Relaxed structures from a DFT study of W on Ni's site at the 1/2⟨110⟩ edge dislocation in Ni (Fm-3m)

They can include metastable forms and reference structures, such as a clean host or a free molecule. Learned potentials proposed many of the starting structures, and made any amorphous part.

The defect in the dipole's cell (Ni743W, net moment 474.1 μB), relaxed in RPBE with the first 504 atoms held:
744
Lattice="39.1815 0 0 0.065 24.6281 2.177 0 0 8.7077" pbc="T T T"
Ni 5.108 1.244 0.644
Ni 7.734 1.296 0.631
Ni 10.379 1.299 0.629
Ni 13.014 1.258 0.639
Ni 28.683 6.847 0.636
Ni 23.668 6.92 0.636
Ni 26.174 6.865 0.636
Ni 31.193 6.863 0.636
Ni 33.701 6.915 0.635
Ni 21.172 7.009 0.636
Ni 36.202 7.001 0.634
Ni 18.698 7.128 0.649
Ni 38.684 7.111 0.64
Ni 33.866 0.796 0.716
Ni 36.464 0.9 0.699
Ni 39.068 1.021 0.682
Ni 2.495 1.144 0.663
Ni 15.633 1.165 0.658
Ni 1.95 7.242 0.672
Ni 16.267 7.271 0.694
Ni 4.35 7.377 0.751
Ni 13.881 7.39 0.792
Ni 6.726 7.414 0.866
Ni 9.112 7.386 0.933
Ni 11.504 7.396 0.901
Ni 17.029 3.124 1.344
Ni 3.725 3.226 1.322
Ni 14.4 3.247 1.309
Ni 6.372 3.305 1.284
Ni 9.052 3.316 1.261
Ni 11.738 3.307 1.273
Ni 32.53 2.794 1.404
Ni 35.106 2.874 1.392
Ni 37.691 2.981 1.375
Ni 1.107 3.103 1.352
Ni 24.971 8.947 1.364
Ni 27.45 8.913 1.356
Ni 29.931 8.911 1.356
Ni 32.411 8.943 1.363
Ni 22.498 9.021 1.375
Ni 34.887 9.013 1.372
Ni 20.04 9.131 1.393
Ni 37.35 9.117 1.386
Ni 0.614 9.246 1.412
Ni 17.6 9.268 1.424
Ni 34.765 15.207 1.408
Ni 3.046 9.382 1.454
Ni 15.171 9.404 1.471
Ni 5.475 9.473 1.51
Ni 12.743 9.474 1.529
Ni 37.196 15.342 1.452
Ni 0.458 15.472 1.48
Ni 2.919 15.581 1.495
Ni 15.308 15.595 1.495
Ni 5.393 15.655 1.505
Ni 7.874 15.692 1.512
Ni 10.355 15.694 1.513
Ni 12.835 15.663 1.506
Ni 7.901 9.487 1.557
Ni 10.321 9.48 1.565
Ni 7.706 5.32 1.839
Ni 10.4 5.315 1.826
Ni 4.979 5.29 1.928
Ni 13.115 5.297 1.888
Ni 18.449 5.08 2.047
Ni 2.304 5.186 2.016
Ni 15.824 5.208 1.991
Ni 26.131 4.813 2.101
Ni 28.675 4.793 2.104
Ni 31.219 4.811 2.102
Ni 23.583 4.872 2.093
Ni 33.765 4.868 2.095
Ni 21.026 4.964 2.076
Ni 36.318 4.956 2.081
Ni 38.884 5.065 2.058
Ni 31.156 10.986 2.083
Ni 33.618 11.035 2.101
Ni 36.073 11.129 2.122
Ni 38.519 11.255 2.146
Ni 6.521 23.87 2.143
Ni 9.123 23.899 2.14
Ni 11.729 23.88 2.143
Ni 1.777 11.389 2.175
Ni 16.441 11.41 2.183
Ni 4.22 11.498 2.208
Ni 13.998 11.509 2.219
Ni 6.668 11.551 2.242
Ni 35.863 17.345 2.189
Ni 38.304 17.478 2.225
Ni 1.602 17.592 2.234
Ni 4.101 17.68 2.233
Ni 6.608 17.737 2.232
Ni 11.627 17.743 2.233
Ni 14.134 17.693 2.233
Ni 9.118 17.758 2.233
Ni 35.293 23.446 2.207
Ni 37.903 23.568 2.189
Ni 1.325 23.69 2.171
Ni 3.924 23.797 2.155
Ni 14.329 23.814 2.152
Ni 9.111 11.559 2.261
Ni 11.552 11.55 2.251
Ni 1.19 1.083 2.85
Ni 3.801 1.199 2.83
Ni 14.324 1.217 2.825
Ni 6.419 1.277 2.813
Ni 9.055 1.302 2.806
Ni 11.7 1.285 2.81
Ni 29.938 6.85 2.813
Ni 24.92 6.888 2.813
Ni 27.428 6.852 2.813
Ni 32.447 6.885 2.813
Ni 22.418 6.961 2.812
Ni 34.953 6.954 2.812
Ni 19.931 7.065 2.817
Ni 37.446 7.053 2.812
Ni 0.732 7.174 2.829
Ni 17.476 7.196 2.843
Ni 34.812 13.142 2.85
Ni 35.164 0.845 2.885
Ni 37.765 0.959 2.868
Ni 3.156 7.313 2.882
Ni 15.07 7.342 2.914
Ni 37.253 13.266 2.881
Ni 0.512 13.399 2.909
Ni 2.961 13.516 2.931
Ni 15.26 13.531 2.935
Ni 5.305 19.762 2.947
Ni 7.85 19.805 2.942
Ni 10.393 19.809 2.942
Ni 12.938 19.773 2.947
Ni 5.539 7.412 2.986
Ni 12.693 7.405 3.028
Ni 5.42 13.593 2.951
Ni 7.882 13.627 2.967
Ni 10.342 13.628 2.97
Ni 12.802 13.6 2.956
Ni 36.792 19.465 3.01
Ni 0.195 19.583 2.977
Ni 2.755 19.685 2.958
Ni 7.917 7.398 3.088
Ni 10.31 7.385 3.107
Ni 7.709 3.316 3.446
Ni 10.396 3.313 3.439
Ni 38.988 3.041 3.541
Ni 18.335 3.058 3.535
Ni 2.413 3.166 3.515
Ni 15.718 3.189 3.505
Ni 5.044 3.275 3.48
Ni 13.074 3.287 3.467
Ni 26.21 8.926 3.536
Ni 28.69 8.908 3.532
Ni 31.171 8.923 3.536
Ni 23.733 8.979 3.546
Ni 33.65 8.973 3.544
Ni 31.243 2.767 3.585
Ni 33.817 2.83 3.576
Ni 36.397 2.925 3.561
Ni 21.267 9.072 3.56
Ni 36.121 9.061 3.555
Ni 18.818 9.197 3.583
Ni 38.576 9.179 3.574
Ni 1.832 9.315 3.608
Ni 16.385 9.34 3.623
Ni 35.98 15.273 3.609
Ni 38.416 15.409 3.645
Ni 3.975 21.765 3.647
Ni 6.55 21.832 3.638
Ni 11.697 21.841 3.638
Ni 14.274 21.78 3.647
Ni 9.123 21.859 3.636
Ni 4.26 9.437 3.658
Ni 13.957 9.45 3.677
Ni 6.689 9.487 3.714
Ni 9.111 9.482 3.743
Ni 11.531 9.481 3.729
Ni 1.686 15.53 3.666
Ni 4.155 15.623 3.677
Ni 14.072 15.634 3.678
Ni 6.633 15.678 3.686
Ni 9.115 15.697 3.69
Ni 11.595 15.683 3.687
Ni 35.373 21.423 3.711
Ni 37.983 21.548 3.684
Ni 1.394 21.666 3.663
Ni 9.055 5.318 4.001
Ni 11.751 5.312 4.023
Ni 6.346 5.315 4.052
Ni 14.48 5.262 4.12
Ni 19.742 5.019 4.241
Ni 37.598 5.008 4.248
Ni 0.997 5.125 4.218
Ni 17.145 5.144 4.201
Ni 3.63 5.245 4.156
Ni 24.858 4.838 4.275
Ni 27.404 4.798 4.28
Ni 29.947 4.797 4.28
Ni 32.491 4.835 4.277
Ni 22.306 4.915 4.263
Ni 35.04 4.909 4.266
Ni 32.387 11.005 4.269
Ni 34.847 11.077 4.288
Ni 37.297 11.19 4.31
Ni 0.557 11.322 4.337
Ni 17.661 11.343 4.344
Ni 34.66 17.274 4.329
Ni 2.625 23.747 4.339
Ni 5.222 23.839 4.325
Ni 15.63 23.765 4.337
Ni 7.821 23.89 4.318
Ni 10.426 23.895 4.318
Ni 13.029 23.852 4.323
Ni 2.998 11.449 4.368
Ni 5.444 11.532 4.402
Ni 12.774 11.536 4.413
Ni 15.22 11.467 4.377
Ni 7.89 11.559 4.431
Ni 10.331 11.557 4.436
Ni 37.078 17.414 4.389
Ni 0.359 17.538 4.409
Ni 2.849 17.64 4.411
Ni 5.354 17.713 4.409
Ni 12.881 17.723 4.41
Ni 7.863 17.752 4.409
Ni 10.373 17.755 4.41
Ni 33.986 23.393 4.394
Ni 36.598 23.506 4.375
Ni 39.206 23.63 4.357
Ni 39.068 1.021 5.036
Ni 2.495 1.144 5.017
Ni 5.109 1.244 4.998
Ni 15.633 1.165 5.012
Ni 7.734 1.296 4.985
Ni 10.379 1.299 4.983
Ni 13.014 1.258 4.993
Ni 28.683 6.847 4.99
Ni 23.668 6.92 4.989
Ni 26.174 6.865 4.99
Ni 31.193 6.863 4.99
Ni 33.701 6.915 4.989
Ni 21.172 7.009 4.99
Ni 36.202 7.001 4.988
Ni 18.698 7.128 5.003
Ni 38.684 7.111 4.994
Ni 1.95 7.242 5.026
Ni 16.267 7.271 5.048
Ni 33.589 13.097 5.01
Ni 36.033 13.2 5.043
Ni 33.866 0.796 5.069
Ni 36.464 0.9 5.053
Ni 4.35 7.376 5.105
Ni 13.881 7.39 5.146
Ni 38.473 13.333 5.073
Ni 1.735 13.461 5.097
Ni 4.189 13.56 5.118
Ni 6.651 13.615 5.137
Ni 9.112 13.63 5.148
Ni 11.572 13.618 5.142
Ni 14.032 13.571 5.123
Ni 1.477 19.636 5.143
Ni 4.031 19.727 5.128
Ni 14.212 19.741 5.128
Ni 6.578 19.788 5.12
Ni 9.122 19.812 5.119
Ni 11.665 19.796 5.121
Ni 6.726 7.414 5.22
Ni 35.48 19.403 5.214
Ni 38.089 19.525 5.168
Ni 9.112 7.386 5.287
Ni 11.504 7.395 5.255
Ni 6.372 3.305 5.638
Ni 9.051 3.316 5.615
Ni 11.738 3.307 5.626
Ni 35.106 2.874 5.746
Ni 37.691 2.981 5.728
Ni 1.107 3.103 5.706
Ni 17.029 3.124 5.698
Ni 3.725 3.226 5.675
Ni 14.4 3.247 5.663
Ni 24.971 8.947 5.717
Ni 27.45 8.913 5.71
Ni 29.931 8.911 5.71
Ni 32.411 8.943 5.716
Ni 22.498 9.021 5.729
Ni 34.887 9.013 5.726
Ni 20.04 9.131 5.746
Ni 37.35 9.117 5.739
Ni 32.53 2.794 5.758
Ni 0.614 9.246 5.765
Ni 17.6 9.268 5.778
Ni 3.046 9.382 5.808
Ni 15.171 9.404 5.825
Ni 34.765 15.207 5.761
Ni 37.196 15.342 5.806
Ni 0.458 15.472 5.834
Ni 2.919 15.581 5.849
Ni 15.308 15.595 5.849
Ni 0.1 21.609 5.85
Ni 2.686 21.719 5.832
Ni 5.263 21.803 5.819
Ni 12.985 21.815 5.818
Ni 7.837 21.851 5.813
Ni 10.41 21.855 5.814
Ni 5.475 9.473 5.864
Ni 7.901 9.487 5.911
Ni 10.321 9.48 5.919
Ni 12.743 9.474 5.883
Ni 5.393 15.655 5.858
Ni 7.874 15.692 5.866
Ni 10.355 15.694 5.867
Ni 12.835 15.663 5.86
Ni 36.681 21.485 5.874
Ni 7.706 5.32 6.193
Ni 10.4 5.315 6.18
Ni 13.115 5.297 6.241
Ni 15.824 5.208 6.345
Ni 4.98 5.29 6.282
Ni 23.583 4.872 6.447
Ni 33.765 4.868 6.449
Ni 21.026 4.964 6.43
Ni 36.318 4.956 6.435
Ni 18.449 5.08 6.401
Ni 38.884 5.065 6.412
Ni 2.304 5.186 6.37
Ni 31.156 10.986 6.437
Ni 26.131 4.813 6.455
Ni 28.675 4.793 6.458
Ni 31.219 4.811 6.456
Ni 33.618 11.035 6.455
Ni 36.073 11.129 6.476
Ni 38.519 11.255 6.5
Ni 1.777 11.389 6.529
Ni 16.441 11.41 6.537
Ni 35.863 17.345 6.543
Ni 37.903 23.568 6.542
Ni 1.325 23.69 6.525
Ni 3.924 23.797 6.508
Ni 14.329 23.814 6.506
Ni 6.521 23.87 6.497
Ni 9.123 23.899 6.494
Ni 11.729 23.88 6.496
Ni 4.22 11.498 6.562
Ni 13.998 11.509 6.572
Ni 6.668 11.551 6.596
Ni 9.111 11.559 6.614
Ni 11.552 11.55 6.605
Ni 38.304 17.478 6.579
Ni 1.602 17.592 6.588
Ni 4.101 17.68 6.587
Ni 6.608 17.737 6.586
Ni 11.627 17.743 6.587
Ni 14.134 17.693 6.587
Ni 9.118 17.758 6.587
Ni 35.293 23.446 6.561
Ni 35.164 0.845 7.239
Ni 37.765 0.959 7.222
Ni 1.19 1.083 7.204
Ni 3.801 1.199 7.184
Ni 14.324 1.217 7.179
Ni 6.419 1.277 7.167
Ni 9.056 1.302 7.16
Ni 11.699 1.285 7.164
Ni 29.938 6.85 7.167
Ni 24.92 6.888 7.167
Ni 27.428 6.852 7.167
Ni 32.447 6.885 7.167
Ni 22.418 6.961 7.166
Ni 34.953 6.954 7.166
Ni 19.931 7.065 7.171
Ni 37.446 7.053 7.167
Ni 0.732 7.174 7.183
Ni 17.476 7.196 7.197
Ni 3.156 7.313 7.236
Ni 34.812 13.142 7.204
Ni 37.253 13.266 7.235
Ni 15.07 7.342 7.268
Ni 5.539 7.412 7.34
Ni 0.512 13.399 7.263
Ni 2.961 13.516 7.285
Ni 15.26 13.531 7.289
Ni 5.42 13.593 7.305
Ni 7.882 13.627 7.321
Ni 10.342 13.628 7.324
Ni 12.802 13.6 7.31
Ni 0.195 19.583 7.331
Ni 2.755 19.685 7.312
Ni 5.305 19.762 7.3
Ni 7.85 19.805 7.296
Ni 10.393 19.809 7.296
Ni 12.938 19.773 7.301
Ni 7.917 7.398 7.442
Ni 12.694 7.405 7.382
Ni 36.792 19.465 7.364
Ni 10.31 7.385 7.461
Ni 5.044 3.275 7.834
Ni 7.709 3.316 7.8
Ni 10.396 3.314 7.793
Ni 13.074 3.287 7.821
Ni 31.243 2.767 7.939
Ni 33.817 2.83 7.93
Ni 36.397 2.925 7.915
Ni 38.988 3.041 7.895
Ni 18.335 3.058 7.889
Ni 2.413 3.167 7.869
Ni 15.718 3.19 7.859
Ni 26.21 8.926 7.89
Ni 28.69 8.908 7.886
Ni 31.171 8.923 7.89
Ni 23.733 8.979 7.9
Ni 33.65 8.973 7.898
Ni 21.267 9.072 7.914
Ni 36.121 9.061 7.909
Ni 18.818 9.197 7.937
Ni 38.576 9.179 7.928
Ni 1.832 9.315 7.962
Ni 16.385 9.34 7.977
Ni 4.26 9.437 8.012
Ni 13.957 9.45 8.031
Ni 35.98 15.273 7.963
Ni 38.416 15.409 7.999
Ni 1.686 15.53 8.02
Ni 4.155 15.623 8.031
Ni 14.072 15.634 8.032
Ni 6.633 15.678 8.04
Ni 9.115 15.697 8.045
Ni 11.595 15.683 8.042
Ni 37.984 21.548 8.038
Ni 1.394 21.666 8.017
Ni 3.975 21.765 8.001
Ni 6.55 21.832 7.992
Ni 11.697 21.841 7.992
Ni 14.274 21.78 8.001
Ni 9.123 21.859 7.99
Ni 6.689 9.487 8.068
Ni 9.111 9.482 8.098
Ni 11.531 9.481 8.083
Ni 35.373 21.423 8.065
Ni 6.346 5.315 8.406
Ni 9.054 5.318 8.355
Ni 11.751 5.312 8.377
Ni 3.63 5.245 8.51
Ni 14.48 5.262 8.474
Ni 24.858 4.838 8.629
Ni 27.404 4.798 8.634
Ni 29.947 4.797 8.635
Ni 32.491 4.835 8.631
Ni 22.306 4.915 8.617
Ni 35.04 4.909 8.62
Ni 19.742 5.019 8.595
Ni 37.598 5.008 8.602
Ni 0.997 5.125 8.572
Ni 17.145 5.144 8.556
Ni 32.387 11.005 8.623
Ni 34.847 11.077 8.642
Ni 37.297 11.19 8.664
Ni 0.557 11.322 8.691
Ni 17.661 11.343 8.698
Ni 2.998 11.449 8.722
Ni 15.22 11.467 8.731
Ni 34.66 17.274 8.683
Ni 37.078 17.414 8.743
Ni 33.986 23.393 8.749
Ni 36.598 23.506 8.729
Ni 39.206 23.63 8.711
Ni 2.625 23.747 8.694
Ni 5.222 23.839 8.679
Ni 15.63 23.765 8.691
Ni 7.821 23.89 8.672
Ni 10.426 23.895 8.672
Ni 13.029 23.852 8.677
Ni 5.444 11.532 8.757
Ni 12.774 11.536 8.767
Ni 7.89 11.559 8.785
Ni 10.331 11.557 8.79
Ni 0.359 17.538 8.763
Ni 2.85 17.64 8.765
Ni 5.354 17.713 8.763
Ni 12.881 17.723 8.764
Ni 7.863 17.752 8.763
Ni 10.373 17.755 8.764
Ni 33.589 13.097 9.364
Ni 36.033 13.2 9.397
Ni 38.473 13.333 9.427
Ni 1.735 13.461 9.452
Ni 4.189 13.56 9.472
Ni 6.651 13.615 9.491
Ni 9.112 13.63 9.502
Ni 11.572 13.618 9.496
Ni 14.032 13.571 9.477
Ni 38.089 19.525 9.522
Ni 1.477 19.636 9.497
Ni 4.031 19.727 9.482
Ni 14.212 19.741 9.482
Ni 6.578 19.788 9.475
Ni 9.121 19.812 9.473
Ni 11.665 19.796 9.475
Ni 35.48 19.403 9.569
Ni 36.681 21.485 10.228
Ni 0.1 21.609 10.204
Ni 2.686 21.719 10.186
Ni 5.263 21.803 10.173
Ni 12.985 21.815 10.173
Ni 7.837 21.851 10.168
Ni 10.41 21.855 10.168
Ni 26.063 0.735 0.723
Ni 28.674 0.716 0.731
Ni 31.271 0.73 0.726
Ni 23.459 0.805 0.713
Ni 20.853 0.916 0.7
Ni 18.247 1.039 0.679
Ni 25.066 15.121 1.347
Ni 24.807 2.798 1.402
Ni 27.383 2.755 1.408
Ni 29.957 2.753 1.409
Ni 22.227 2.883 1.39
Ni 19.636 2.994 1.37
Ni 32.335 15.126 1.351
Ni 22.634 15.199 1.402
Ni 20.207 15.352 1.45
Ni 17.766 15.488 1.479
Ni 28.698 17.223 1.926
Ni 26.302 17.22 1.969
Ni 31.088 17.191 1.99
Ni 23.775 11.039 2.103
Ni 26.235 10.989 2.083
Ni 28.695 10.975 2.074
Ni 21.321 11.137 2.126
Ni 23.912 17.191 2.104
Ni 33.466 17.216 2.103
Ni 18.879 11.272 2.152
Ni 21.533 17.346 2.186
Ni 19.103 17.492 2.224
Ni 16.629 17.608 2.233
Ni 27.431 23.332 2.245
Ni 30.055 23.31 2.238
Ni 24.775 23.367 2.228
Ni 32.681 23.352 2.227
Ni 22.141 23.472 2.213
Ni 19.539 23.582 2.188
Ni 16.93 23.709 2.169
Ni 16.941 1.103 2.846
Ni 29.918 13.046 2.788
Ni 25.034 13.068 2.815
Ni 27.477 13.051 2.787
Ni 32.365 13.067 2.815
Ni 27.363 0.714 2.902
Ni 29.972 0.714 2.907
Ni 24.761 0.764 2.892
Ni 32.569 0.758 2.899
Ni 22.16 0.853 2.882
Ni 19.552 0.974 2.867
Ni 22.586 13.144 2.851
Ni 20.148 13.277 2.882
Ni 17.708 13.417 2.911
Ni 20.634 19.476 3.012
Ni 18.048 19.6 2.98
Ni 15.487 19.701 2.959
Ni 23.291 19.348 3.1
Ni 34.151 19.347 3.077
Ni 26.038 19.308 3.205
Ni 28.737 19.292 3.211
Ni 31.435 19.287 3.178
Ni 26.276 15.127 3.496
Ni 28.698 15.125 3.475
Ni 31.12 15.116 3.501
Ni 28.669 2.747 3.586
Ni 23.518 2.836 3.574
Ni 26.095 2.77 3.583
Ni 20.934 2.934 3.557
Ni 23.85 15.14 3.566
Ni 33.55 15.157 3.557
Ni 21.424 15.278 3.606
Ni 18.99 15.424 3.644
Ni 16.539 15.546 3.665
Ni 32.742 21.321 3.747
Ni 22.062 21.431 3.718
Ni 19.452 21.563 3.686
Ni 16.856 21.684 3.664
Ni 24.711 21.332 3.757
Ni 27.404 21.302 3.786
Ni 30.078 21.291 3.778
Ni 27.5 17.227 4.11
Ni 29.896 17.211 4.124
Ni 25.115 17.196 4.202
Ni 32.277 17.188 4.221
Ni 25.005 11.008 4.269
Ni 27.465 10.979 4.253
Ni 29.925 10.976 4.253
Ni 22.546 11.082 4.291
Ni 20.099 11.203 4.315
Ni 22.735 17.274 4.326
Ni 20.329 17.426 4.388
Ni 17.872 17.554 4.408
Ni 15.384 17.655 4.411
Ni 26.091 23.326 4.404
Ni 28.738 23.309 4.42
Ni 31.371 23.324 4.412
Ni 23.461 23.399 4.39
Ni 20.844 23.518 4.377
Ni 18.234 23.647 4.356
Ni 18.248 1.038 5.033
Ni 28.699 13.046 4.959
Ni 23.81 13.094 5.014
Ni 26.256 13.056 4.974
Ni 31.141 13.051 4.976
Ni 21.366 13.208 5.044
Ni 26.061 0.732 5.077
Ni 28.666 0.707 5.081
Ni 31.271 0.73 5.081
Ni 23.461 0.802 5.067
Ni 20.859 0.91 5.051
Ni 18.929 13.349 5.074
Ni 16.486 13.479 5.1
Ni 16.766 19.654 5.145
Ni 21.931 19.409 5.228
Ni 19.338 19.541 5.173
Ni 24.663 19.311 5.324
Ni 32.797 19.306 5.306
Ni 27.425 19.292 5.397
Ni 30.078 19.286 5.386
Ni 22.227 2.881 5.743
Ni 19.637 2.994 5.724
Ni 25.067 15.13 5.703
Ni 27.492 15.122 5.655
Ni 29.91 15.119 5.659
Ni 32.335 15.126 5.705
Ni 24.807 2.798 5.756
Ni 27.382 2.753 5.761
Ni 29.956 2.752 5.763
Ni 22.636 15.209 5.76
Ni 20.209 15.353 5.804
Ni 17.767 15.489 5.833
Ni 15.564 21.736 5.831
Ni 26.049 21.298 5.937
Ni 31.414 21.297 5.942
Ni 23.386 21.366 5.905
Ni 34.061 21.365 5.905
Ni 20.756 21.497 5.878
Ni 18.152 21.626 5.851
Ni 28.74 21.295 5.965
Ni 26.315 17.203 6.313
Ni 28.702 17.22 6.283
Ni 31.09 17.193 6.343
Ni 26.235 10.988 6.436
Ni 28.695 10.973 6.427
Ni 23.932 17.216 6.431
Ni 23.775 11.038 6.457
Ni 21.321 11.138 6.479
Ni 18.879 11.272 6.505
Ni 33.467 17.216 6.457
Ni 21.545 17.352 6.543
Ni 19.539 23.582 6.543
Ni 16.931 23.709 6.523
Ni 19.108 17.493 6.579
Ni 16.631 17.608 6.587
Ni 27.405 23.309 6.59
Ni 30.056 23.311 6.595
Ni 24.776 23.366 6.566
Ni 32.68 23.352 6.581
Ni 22.158 23.453 6.561
Ni 27.482 13.04 7.138
Ni 29.92 13.045 7.141
Ni 24.761 0.764 7.25
Ni 22.16 0.854 7.236
Ni 19.554 0.973 7.219
Ni 16.941 1.103 7.2
Ni 22.585 13.143 7.204
Ni 25.034 13.067 7.168
Ni 32.365 13.067 7.169
Ni 20.146 13.276 7.236
Ni 27.365 0.716 7.257
Ni 29.969 0.713 7.258
Ni 32.569 0.758 7.253
Ni 17.708 13.417 7.265
Ni 18.049 19.599 7.334
Ni 15.487 19.701 7.312
Ni 34.152 19.347 7.429
Ni 20.641 19.476 7.379
Ni 26.029 19.288 7.532
Ni 31.435 19.288 7.532
Ni 23.314 19.351 7.452
Ni 28.742 19.287 7.58
Ni 26.289 15.099 7.846
Ni 28.702 15.122 7.829
Ni 28.67 2.748 7.939
Ni 23.518 2.836 7.927
Ni 26.095 2.771 7.936
Ni 20.933 2.936 7.911
Ni 23.848 15.149 7.907
Ni 31.122 15.117 7.855
Ni 33.55 15.157 7.911
Ni 21.42 15.274 7.959
Ni 18.989 15.424 7.998
Ni 16.539 15.546 8.019
Ni 19.452 21.562 8.042
Ni 16.856 21.684 8.017
Ni 24.717 21.33 8.106
Ni 27.393 21.295 8.128
Ni 30.078 21.291 8.135
Ni 32.742 21.321 8.1
Ni 22.068 21.43 8.064
Ni 25.122 17.172 8.526
Ni 27.501 17.212 8.467
Ni 29.897 17.208 8.479
Ni 25.004 11.008 8.623
Ni 27.465 10.976 8.607
Ni 29.925 10.977 8.608
Ni 22.546 11.082 8.645
Ni 32.277 17.189 8.576
Ni 20.098 11.202 8.669
Ni 22.744 17.269 8.677
Ni 20.333 17.426 8.743
Ni 23.466 23.403 8.748
Ni 20.849 23.516 8.728
Ni 18.234 23.647 8.71
Ni 17.873 17.553 8.761
Ni 15.383 17.654 8.764
Ni 26.091 23.333 8.764
Ni 28.73 23.305 8.769
Ni 31.371 23.324 8.766
Ni 28.698 13.046 9.314
Ni 26.257 13.052 9.329
Ni 31.141 13.051 9.33
Ni 23.809 13.097 9.363
Ni 21.365 13.204 9.397
Ni 18.928 13.348 9.428
Ni 16.485 13.479 9.454
Ni 19.327 19.539 9.525
Ni 16.762 19.653 9.498
Ni 21.974 19.413 9.583
W 24.691 19.296 9.696
Ni 27.383 19.297 9.74
Ni 30.095 19.285 9.738
Ni 32.804 19.307 9.658
Ni 27.487 15.127 10.009
Ni 29.908 15.119 10.014
Ni 20.758 21.495 10.23
Ni 18.152 21.625 10.205
Ni 15.563 21.736 10.185
Ni 26.054 21.315 10.305
Ni 28.736 21.293 10.313
Ni 31.416 21.297 10.296
Ni 23.387 21.377 10.265
Ni 34.062 21.366 10.259
